DFT results

Compound	System	Functional	Remark	Result
amorphous Si40C44H60 (SiC:H, [H] = 42 at.%)	reaction Si-H + NH3 → Si-NH2 + H2 of one molecule with one Si-H bond, single site chosen for low product energy, bond length: 1.5 Å, attacked Si coordination: 1 H + 3 C, leaving H coordination: 1 Si	PBE0-D3(BJ) on r²SCAN+rVV10 geometries	the glass is a bond-switching model	computed gamma-point energy gap of the simulation cell before exposure to the molecule 4.47 eV; computed cell bandgap at the Γ point with the molecule adjacent, prior to reaction 4.46 eV; computed band gap Eg at Γ for the transition structure 4.31 eV; computed Eg(Γ) of the product cell 4.43 eV
glassy SiO_x at x = 1.5 (Si44O66 structural model)	reaction Si-Si + H2O → Si-OH + H-Si of one molecule with one Si-Si bond, representative site, bond length 2.31 Å, first shell of attacked Si: 1 O + 3 Si, first shell of leaving Si: 3 O + 1 Si at 105°, 111°, 116° to the bond	r²SCAN+rVV10	the glass is a bond-switching model	computed gamma-point energy gap of the simulation cell before exposure to the molecule 3.02 eV; computed cell bandgap at the Γ point with the molecule adjacent, prior to reaction 3.05 eV; computed band gap Eg at Γ for the transition structure 2.74 eV; computed Eg(Γ) of the product cell 2.91 eV
amorphous Si52N56H16 (a model of Si-rich SiN:H at 13 at.% H concentration)	reaction Si-N + HF → Si-F + H-N of one molecule with one Si-N bond, one Si–N bond (1.78 Å) chosen for a low-lying TS, with 3 N and 1 Si around the attacked Si and 3 Si around the leaving N, whose other bonds lie at 103° and 113° to it	PBE0-D3(BJ) on r²SCAN+rVV10 geometries	the glass is a bond-switching model; the attacked bond doesn't fully break	computed band gap Eg at Γ for the transition structure 3.98 eV; computed Eg(Γ) of the product cell 3.97 eV
amorphous ZrSiO4	reaction Zr-O + H2O → Zr-OH + H-O of one molecule with one Zr-O bond, at one 2.23 Å bond picked as typical, with the attacked Zr bonded to 7 O, and the leaving O to 4 Zr at angles of 97°, 109° and 140° to the bond	r²SCAN+rVV10	a learned potential made the glass	computed gamma-point energy gap of the simulation cell before exposure to the molecule 4.34 eV; computed cell bandgap at the Γ point with the molecule adjacent, prior to reaction 4.35 eV
amorphous carbon-doped silicon oxide (SiCOH) with a methyl/Si molar ratio of one third (represented by Si30C10O55H30)	reaction Si-O + HF → Si-F + H-O of one molecule with one Si-O bond, attack on Si bonded to 4 O, cleaving one typical 1.6 Å bond to O that bridges 2 Si at 164°	PBE0-D3(BJ) on r²SCAN+rVV10 geometries	the glass is a bond-switching model; the highest of 2 saddles; a higher saddle may lie on the way	computed band gap Eg at Γ for the transition structure 8.05 eV
amorphous Zr2Al2O7	reaction Al-O + H2O → Al-OH + H-O of one molecule with one Al-O bond, at one 1.79 Å bond picked for a low product, with the attacked Al bonded to 4 O, and the leaving O to 2 Al and 1 Zr at angles of 112° and 135° to the bond	PBE0-D3(BJ) on r²SCAN+rVV10 geometries	a learned potential made the glass; the molecule falls apart with no barrier; the attacked bond doesn't fully break	computed Eg(Γ) of the product cell 6.17 eV
amorphous Si36N22C28H54 (SiCN:H, [H] = 39 at.%)	reaction Si-N + H2S → Si-SH + H-N of one molecule with one Si-N bond, at one 1.77 Å bond chosen for its low-energy transition state, attacked Si coordinated by 2 N and 2 C, leaving N by 1 H and 2 Si at 116° and 118° to that bond	PBE0-D3(BJ) on r²SCAN+rVV10 geometries	the glass is a bond-switching model; the highest of 2 saddles; the attacked bond doesn't fully break; a higher saddle may lie on the way	computed band gap Eg at Γ for the transition structure 4.78 eV
a-SiBCN containing 8 at.% H (Si28B24N54C8H10 cell)	reaction B-C + NH3 → B-NH2 + H-C of one molecule with one B-C bond, one representative bond, d(B–C) = 1.62 Å, attacked B bound to 2 N + 1 C, leaving C to 3 B + 1 Si, angles to the bond at C = 104°, 113°, 133°	PBE0-D3(BJ) on r²SCAN+rVV10 geometries	the glass is a bond-switching model; this glass's gap and easiest reactions may be those of defects	computed gamma-point energy gap of the simulation cell before exposure to the molecule 4.09 eV; computed cell bandgap at the Γ point with the molecule adjacent, prior to reaction 4.46 eV; computed band gap Eg at Γ for the transition structure 4.07 eV; computed Eg(Γ) of the product cell 4.05 eV